Task: estimate the RPBE//rev-vdW-DF2 result for the surface reaction Al(CH3)F_ads → AlF_ads + CH3_ads over Rh(100) (remark: no saddle was found on the path).
Answer: ΔE_max of the proposed path vs. adsorbed reactant 0.00 eV